At the LDA level, Sn3SiC4 in P-43m (+1.6% biaxial strain in the (001) plane, other dimensions held) shows an average nearest-neighbour interatomic distance of 2.025 Å, a shortest Sn–neighbor distance in the first coordination shell of 2.174 Å and a longest Sn–X distance (X = first-shell neighbor) of 2.176 Å.